{"compound": "Cu + Sr system (two neutral atoms in free space)", "system": "lowest electronic state found, head-on collision, vs. center-of-mass energy", "method": "scalar-relativistic ωB97M-V", "remark": "not checked against measurements", "r_min at 1 eV [Å]": 2.038, "r_min at 3 eV [Å]": 1.845, "r_min at 10 eV [Å]": 1.564, "r_min at 30 eV [Å]": 1.303, "r_min at 100 eV [Å]": 1.030, "r_min at 300 eV [Å]": 0.807}
{"compound": "Li + Ba system (two neutral atoms in free space)", "system": "lowest electronic state found, head-on collision, vs. center-of-mass energy", "method": "scalar-relativistic Hartree-Fock", "remark": "not checked against measurements", "r_min at 1000 eV [Å]": 0.3464, "r_min at 3000 eV [Å]": 0.2108}
{"compound": "Ca + Re system (two neutral atoms in free space)", "system": "lowest electronic state found, head-on collision, vs. center-of-mass energy", "method": "scalar-relativistic MP2", "remark": "not checked against measurements; lacks spin-orbit coupling, which matters here", "r_min at 3 eV [Å]": 1.898, "r_min at 10 eV [Å]": 1.573, "r_min at 30 eV [Å]": 1.341, "r_min at 100 eV [Å]": 1.074}
{"compound": "I + Hf system (two neutral atoms in free space)", "system": "lowest electronic state found, head-on collision, vs. center-of-mass energy", "method": "scalar-relativistic MP2", "remark": "not checked against measurements", "r_min at 300 eV [Å]": 0.996, "r_min at 1000 eV [Å]": 0.743}
{"compound": "Be + N system (two neutral atoms in free space)", "system": "lowest electronic state found, head-on collision, vs. center-of-mass energy", "method": "scalar-relativistic r2SCAN", "remark": "not checked against measurements", "r_min at 1 eV [Å]": 1.126, "r_min at 3 eV [Å]": 1.050, "r_min at 10 eV [Å]": 0.913, "r_min at 30 eV [Å]": 0.732, "r_min at 100 eV [Å]": 0.4734, "r_min at 300 eV [Å]": 0.3048}
{"compound": "Cd + Sb system (two neutral atoms in free space)", "system": "lowest electronic state found, head-on collision, vs. center-of-mass energy", "method": "scalar-relativistic PBE0", "remark": "not checked against measurements", "r_min at 1000 eV [Å]": 0.724, "r_min at 3000 eV [Å]": 0.524}
{"compound": "an isolated pair of neutral S and Sr atoms", "system": "lowest electronic state found, head-on collision, by centre-of-mass energy", "method": "scalar-relativistic MP2", "remark": "not checked against measurements", "r_min at 1 eV [Å]": 1.874, "r_min at 3 eV [Å]": 1.793, "r_min at 10 eV [Å]": 1.614, "r_min at 30 eV [Å]": 1.346, "r_min at 100 eV [Å]": 1.054, "r_min at 300 eV [Å]": 0.781}
{"compound": "V + Hg system (two neutral atoms in free space)", "system": "lowest electronic state found, head-on collision, vs. center-of-mass energy", "method": "scalar-relativistic LDA", "remark": "not checked against measurements", "r_min at 1 eV [Å]": 2.067, "r_min at 3 eV [Å]": 1.906, "r_min at 10 eV [Å]": 1.662, "r_min at 30 eV [Å]": 1.406, "r_min at 100 eV [Å]": 1.117, "r_min at 300 eV [Å]": 0.875}
{"compound": "P + Cu system (two neutral atoms in free space)", "system": "lowest electronic state found, head-on collision, vs. center-of-mass energy", "method": "scalar-relativistic MP2", "remark": "not checked against measurements", "r_min at 1000 eV [Å]": 0.4706, "r_min at 3000 eV [Å]": 0.3155}
{"compound": "B + I system (two neutral atoms in free space)", "system": "lowest electronic state found, head-on collision, vs. center-of-mass energy", "method": "scalar-relativistic LDA", "remark": "not checked against measurements", "r_min at 1 eV [Å]": 1.533, "r_min at 3 eV [Å]": 1.475, "r_min at 10 eV [Å]": 1.340, "r_min at 30 eV [Å]": 1.144, "r_min at 100 eV [Å]": 0.866, "r_min at 300 eV [Å]": 0.628}
{"compound": "K + Ru system (two neutral atoms in free space)", "system": "lowest electronic state found, head-on collision, vs. center-of-mass energy", "method": "scalar-relativistic ωB97M-V", "remark": "not checked against measurements", "r_min at 1 eV [Å]": 1.947, "r_min at 3 eV [Å]": 1.754, "r_min at 10 eV [Å]": 1.536, "r_min at 30 eV [Å]": 1.305, "r_min at 100 eV [Å]": 1.028, "r_min at 300 eV [Å]": 0.804}
{"compound": "Hg + Bi system (two neutral atoms in free space)", "system": "lowest electronic state found, head-on collision, vs. center-of-mass energy", "method": "scalar-relativistic LDA", "remark": "not checked against measurements", "r_min at 300 eV [Å]": 1.077, "r_min at 1000 eV [Å]": 0.817, "r_min at 3000 eV [Å]": 0.610}